Calculated properties

hydrogenated amorphous silicon, with 10% H (modelled as H12Si108), reaction Si-Si + H2S → Si-SH + H-Si of one molecule with one Si-Si bond, at one 2.35 Å bond picked for a low transition state, with the attacked Si bonded to 4 Si, and the leaving Si to 4 Si at angles of 99°, 104° and 119° to the bond, with the molecule beside it, before it reacts by r2SCAN+rVV10 (remark: a learned potential made the glass) -> net atomic charge on the attacked Si (Bader) 0.03 e, q_Bader(leaving Si) 0.07 e, Bader charge of the molecule-derived S -0.07 e, Bader charge of the transferred hydrogen 0.04 e
Si32C16O48H32 supercell representing OSG (SiCOH) with one CH2 bridge per three oxygen bridges, reaction Si-O + H2S → Si-SH + H-O of one molecule with one Si-O bond, at the transition state of one 1.62-Å bond, selected as giving a low product energy, whose attacked Si carries 4 O and whose leaving O carries 2 Si set at 131° to the bond by r2SCAN+rVV10 (remark: the glass is a bond-switching model) -> net atomic charge on the attacked Si (Bader) 3.18 e, q_Bader(leaving O) -1.55 e, Bader charge of the molecule-derived S -0.54 e, Bader charge of the transferred hydrogen 0.64 e
hydrogenated silicon-rich silicon nitride (SRN, a-SiN:H, H atomic fraction 13%) represented by Si52N56H16, reaction Si-H + HBr → Si-Br + H2 of one molecule with one Si-H bond, at one 1.5 Å bond picked for a low transition state and for a low product, with the attacked Si bonded to 1 H, 2 N and 1 Si, and the leaving H to 1 Si, at the transition state by r2SCAN+rVV10 (remark: the glass is a bond-switching model) -> net atomic charge on the attacked Si (Bader) 1.89 e, q_Bader(leaving H) -0.20 e, Bader charge of the molecule-derived Br -0.67 e, Bader charge of the transferred hydrogen 0.14 e
a-SiC:H with 42 at.% H (modeled as Si40C44H60), reaction Si-Si + H2S → Si-SH + H-Si of one molecule with one Si-Si bond, final state, representative 2.47 Å Si–Si bond, attacked Si with 3 C + 1 Si neighbours, leaving Si with 3 C + 1 Si neighbours at 101°, 110°, 119° to the bond by r2SCAN+rVV10 (remark: the glass is a bond-switching model) -> net atomic charge on the attacked Si (Bader) 2.68 e, q_Bader(leaving Si) 2.70 e, Bader charge of the molecule-derived S -0.62 e, Bader charge of the transferred hydrogen -0.68 e
amorphous phase of HfSiO4, reaction Si-O + CH3OH → Si-OCH3 + H-O of one molecule with one Si-O bond, at one 1.62 Å bond picked for a low transition state, with the attacked Si bonded to 4 O, and the leaving O to 1 Si and 2 Hf at angles of 93° and 171° to the bond, with the molecule beside it, before it reacts by r2SCAN+rVV10 (remark: a learned potential made the glass; other bonds change too) -> net atomic charge on the attacked Si (Bader) 3.25 e, q_Bader(leaving O) -1.50 e, Bader charge of the molecule-derived O -1.25 e, Bader charge of the transferred hydrogen 0.66 e
amorphous Zn2SiO4, reaction Si-O + HCl → Si-Cl + H-O of one molecule with one Si-O bond, at one 1.66 Å bond picked for a low transition state and for a low product, with the attacked Si bonded to 4 O, and the leaving O to 1 Si and 2 Zn at angles of 125° and 130° to the bond, in the product by r2SCAN+rVV10 (remark: a learned potential made the glass; other bonds change too; the molecule splits at another bond first) -> net atomic charge on the attacked Si (Bader) 3.14 e, q_Bader(leaving O) -1.27 e, Bader charge of the molecule-derived Cl -0.74 e, Bader charge of the transferred hydrogen 0.63 e
a-SiOCN (11 at.% H, Si40O40N18C10H14 supercell), reaction Si-O + CH3OH → Si-OCH3 + H-O of one molecule with one Si-O bond, at one 1.68 Å bond picked for a low product, with the attacked Si bonded to 2 O, 1 N and 1 C, and the leaving O to 2 Si at an angle of 153° to the bond, before the molecule comes by r2SCAN+rVV10 (remark: the glass is a bond-switching model) -> net atomic charge on the attacked Si (Bader) 3.04 e, q_Bader(leaving O) -1.63 e
amorphous Si40O70 (SiOₓ, x = 1.75), reaction Si-Si + NH3 → Si-NH2 + H-Si of one molecule with one Si-Si bond, at one 2.37 Å bond picked for a low transition state, with the attacked Si bonded to 3 O and 1 Si, and the leaving Si to 3 O and 1 Si at angles of 107°, 110° and 112° to the bond, before the molecule comes by r2SCAN+rVV10 (remark: the glass is a bond-switching model) -> net atomic charge on the attacked Si (Bader) 2.45 e, q_Bader(leaving Si) 2.54 e
amorphous phase of Si4O5N2, reaction Si-N + HCl → Si-Cl + H-N of one molecule with one Si-N bond, once reacted, for a typical 1.73 Å bond whose attacked Si has 2 O and 2 N neighbours and whose leaving N has 3 Si neighbours at 123° and 125° to the bond by r2SCAN+rVV10 (remark: a learned potential made the glass; the attacked bond doesn't fully break) -> net atomic charge on the attacked Si (Bader) 3.14 e, q_Bader(leaving N) -1.98 e, Bader charge of the molecule-derived Cl -0.74 e, Bader charge of the transferred hydrogen 0.43 e